HSE03 gives Sn2Pt2SSe7 (Cm) a calculated minimum direct band gap of 1.028 eV and a hole eff. mass (directional harmonic avg.) of 0.384 m_e.
DFT (r2SCAN) predicts that RuMoTa4C2N4 (Cm, no. 8) has a volume of 11.5 Å³ per atom.